Computed values

La4Y2O9 [C2/m], biaxially strained by +1% in the (001) plane
functional: PBE
calculated smallest direct gap: 4.035 eV

AlB7P8 [P-6m2], at p = 2 GPa
functional: PBE+D3(BJ)
change in volume: -5.286 %

Mg3Li2Au [P-3m1]
functional: PBE+D3
density of states within about 0.2 eV of the Fermi level: 0.338 states/eV per atom

MoS2, sheet, +3% biaxial strain in its plane
functional: LDA
mean distance to the nearest neighbour: 2.397 Å
height between the outermost atoms: 3.040 Å
shortest distance from Mo to its first shell of neighbours: 2.397 Å
longest distance from Mo to its first shell of neighbours: 2.397 Å

ordered Si0.5Ge0.5 [Imm2], biaxially strained by -1.5% in the (001) plane
functional: r2SCAN
energy relative to the unstrained cell: 5.344 meV/atom
mean in-plane stress, positive in tension: -2.550 GPa

orthorhombic BaTiO3
functional: GW (G0W0@PBE)
calculated band gap: 3.7 eV
expt.: BaTiO3 (tetragonal, P4mm): band gap 3.3 eV

RbPbI2Br [Pmmm], at 8 GPa
functional: PBEsol
mean electron mass: 0.22 m_e

t-ZrO2, biaxially strained by +1.5% in the (110) plane
functional: HSE06@PBE
calculated band gap: 6.0 eV
expt.: unstrained ZrO2 (tetragonal, P42/nmc): band gap 5.8 eV

CdZn3O4 [P3m1], -1.5% biaxial strain in the (0001) plane
functional: PBEsol
lattice constant a: 3.244 Å
lattice constant c: 11.04 Å
density: 6.147 g/cm³
mean distance to the nearest neighbour: 1.977 Å
shortest distance from Cd to its first shell of neighbours: 2.145 Å
longest distance from Cd to its first shell of neighbours: 2.187 Å

MgSnO2 [P4mm]
functional: HSE06@PBE
calculated smallest direct gap: 2.814 eV

hexagonal CdSe, biaxially strained by +0.8% in the (0001) plane
functional: PBEsol
strain normal to the (0001) plane: -0.732 %

CdCoF4 [Cmmm], moments aligned ferromagnetically
functional: PBEsol+U
net moment: 0.5 μB/atom